First-principles data

Calculations on titanium ruthenium oxide (TiRuO₃) (R3̄m) with AM05+U+SOC yield a DOS within ~0.2 eV of EF of 0.555 states/eV per atom, a maximum site-projected spin moment of 0.069 μ_B and a highest atom-resolved orbital moment mL in absolute value of 0.006 μ_B. With MACE-MPA-0 (machine-learned potential), we obtain for cobalt zirconium fluoride (CoZrF₆) (I4/m) (remark: without LO-TO splitting) a maximum zone-center phonon frequency (no LO-TO splitting) of 608 cm^-1. With DFT-PBEsol, we obtain for barium vanadium nickel phosphide (BaVNiP₂) (I4̄m2) ((001)-plane biaxial strain: +1%) a net magnetization of 0.19 μB/atom. Calculations on silver chromium tin sulfide (Ag₂Cr₂SnS₆) (C2) with DFT-HSE06 yield a net magnetization of 0.55 μB/atom. Calculations on copper gallium fluoride (CuGaF₄) (P4̄3m) (pressurized to 4 GPa) with DFT-PBEsol yield a DOS within ~0.2 eV of EF of 1.295 states/eV per atom. With PET-OMAD-S (machine-learned potential), we obtain for scandium zinc tin nitride (Sc₂ZnSnN₄) (Pm) a volume per atom of 13.8 Å³/atom. Calculations on Mg5SnS4Te2 (P3m1) (on the lattice of Mg5ZnS4Te2) with CAM-B3LYP yield a calculated energy gap of 4.27 eV. With DFT-PBEsol, we obtain for LiBa4Bi3O12 (Im-3m) (-2% uniaxial strain along [111]) a volume per atom of 15.2 Å³/atom. Calculations on ruthenium tantalum carbide (Ru₂Ta₂C₃) (C2/m) (with the lattice vectors of Cr₂Ta₂C₃) with DFT-PBEsol yield an incompressibility of 378 GPa. With PET-OMAD-S+D3(BJ) (machine-learned potential), we obtain for strontium gallium phosphide (SrGa₂P₂) (P6₃/mmc) an incompressibility of 71 GPa. Calculations on Ni₅In₃ intermetallic (Cmmm) ((010)-plane biaxial strain: -0.8%) with DFT-r2SCAN yield a DOS within ~0.2 eV of EF of 0.567 states/eV per atom, an E(ε) − E(0) of 1.115 meV atom⁻¹ and a mean in-plane stress (negative in compression) of -1.633 GPa. With DFT-HSE06, we obtain for In3Ga2BAs6 (P3m1) a calculated energy gap of 0.00 eV. Calculations on barium antimonide (BaSb₃) (P2₁/c) ((001)-plane biaxial strain: -1.2%) with DFT-r2SCAN yield an E(ε) − E(0) of 1.359 meV atom⁻¹ and a mean in-plane stress (negative in compression) of -0.476 GPa. With DFT-PBEsol, we obtain for La3Ag3Si2Ge (P-62m) an incompressibility of 80 GPa. Calculations on lead zinc tungsten oxide (Pb₂ZnWO₆) (I4/m) with HSE06+BSE yield a binding energy of the lowest Q = 0 exciton of 0.400 eV, a reflectivity R(λ = 589 nm) of 20.80 % and a refractive index n (λ = 589 nm) of 2.677. With DFT-r2SCAN, we obtain for In₂BNAs₂ (Imm2) a volume per atom of 20.0 Å³/atom.